Simulation summary

gaseous IrO(hfac)(CO)2, hfac: hexafluoroacetylacetonate
functional: r2SCAN-D4//ωB97X-D3(BJ)
ΔE$_{ST}$ (triplet minus singlet): 42.8 kJ/mol

gaseous Ir(SiH3)2Cl3
functional: PBE0-D3(BJ)//ωB97X-D3(BJ)
remark: a species has a lower, rearranged form; strong spin-orbit coupling is left out
ΔE$_{ST}$ (triplet minus singlet): 18.7 kJ/mol